NbP in No. 187 by DFT (r2SCAN) => lowest principal value of ρe-ph at 300 K from the r2SCAN functional 14.54 μΩ-cm, r2SCAN electrical resistivity anisotropy ratio (max/min) 2.2, phonon-limited resistivity at 77 K from the Ziman formula (r2SCAN) 1.82 μΩ-cm, phonon-limited temperature coefficient of resistivity α (r2SCAN, 300 K) 0.42 % per K, τ_Drude (300 K, r2SCAN) 44.5 fs, r2SCAN plasma frequency 2.19 eV
β-GaAgO2 by DFT (r2SCAN) => net magnetization 0.00 μB per atom